Simulation summary

Within DFT-r2SCAN, Ag5Mg7Sr (Imm2) (remark: metallic, and in good metals electrons carry most of the heat) is found to have a K/μ of 2.51, a longitudinal sound velocity of 4.16 km s⁻¹, a transverse wave speed cT of 2.12 km s⁻¹, an average sound velocity of 2.38 km s⁻¹, a characteristic Debye temperature Θ of 256 K and a minimum phonon thermal conductivity of 0.61 W/mK.
CsSrP (P4/nmm) was studied in r2SCAN+rVV10, where its K/μ equals 2.33, its longitudinal sound velocity equals 3.06 km s⁻¹, its transverse wave speed cT equals 1.60 km s⁻¹, its average sound velocity equals 1.79 km s⁻¹, its characteristic Debye temperature Θ equals 158 K and its minimum phonon thermal conductivity equals 0.31 W/mK.